Simulation summary

With PBE0, we obtain for trigonal In6PAs5 (space group #156) a calculated smallest direct gap of 1.208 eV.
Calculations on tetragonal TaTiPb2O6 (space group #123) (-1% axial strain in the [100] direction) with DFT-PBEsol (remark: doubtful) yield a net moment of 0.05 μB per atom.